1. orthorhombic Mg5Y3 in Cmmm: r2SCAN+SOC average DOS within approximately ±0.4 eV of the Fermi level 0.764 states/eV per atom
2. triclinic Au2CaIn2 in P-1: BEEF-vdW average DOS within approximately ±0.4 eV of the Fermi level 0.328 states/eV per atom
3. tetragonal AgBi4Pd3Sr2 in P-4m2, neutral Ag self-interstitial, simulation box of 30 atoms: DFT-HSE06 average DOS within approximately ±0.4 eV of the Fermi level 0.352 states/eV per atom
4. Ti4Si2CN in P-3m1, neutral Ti vacancy (next to 3 N), 32-atom cell: vdW-DF-cx average DOS within approximately ±0.4 eV of the Fermi level 0.398 states/eV per atom
5. orthorhombic MoNb2S8V in Pmm2, neutral Mo antisite on the Nb site (site 1 of 2), simulation box of 24 atoms: DFT-r2SCAN average DOS within approximately ±0.4 eV of the Fermi level 0.269 states/eV per atom, spin polarisation near the Fermi level -22.42 %, total magnetization of the cell 3.86 Bohr magnetons, maximum atom-resolved spin moment 1.230 Bohr magnetons
6. cubic InPd4Sr in F-43m, neutral Pd antisite on the Sr site, simulation box of 24 atoms: DFT-r2SCAN (remark: doubtful) average DOS within approximately ±0.4 eV of the Fermi level 0.634 states/eV per atom
7. rhombohedral CoIrZr2 in R-3m, neutral Co antisite on the Zr site, simulation box of 32 atoms: DFT-r2SCAN average DOS within approximately ±0.4 eV of the Fermi level 0.508 states/eV per atom, spin polarisation near the Fermi level -4.80 %, total magnetization of the cell 2.72 Bohr magnetons, maximum atom-resolved spin moment 2.230 Bohr magnetons
8. Ba4Ga2O in P21/m, neutral Ga vacancy (6-fold site), 28-atom cell: DFT (LDA) average DOS within approximately ±0.4 eV of the Fermi level 0.738 states/eV per atom
9. rhombohedral Ag3Ga2 in R-3: DFT-PBEsol (remark: doubtful) average DOS within approximately ±0.4 eV of the Fermi level 0.253 states/eV per atom
10. hexagonal CoSiTi in P-62m: r2SCAN+rVV10 average DOS within approximately ±0.4 eV of the Fermi level 0.623 states/eV per atom
11. cubic BIr6Sc2 in Fm-3m, substitutional Nb impurity at the Sc site, 1-in-8 replacement: rev-vdW-DF2 average DOS within approximately ±0.4 eV of the Fermi level 0.412 states/eV per atom
12. Mg3Rh3Bi in R-3m: rVV10 average DOS within approximately ±0.4 eV of the Fermi level 0.433 states/eV per atom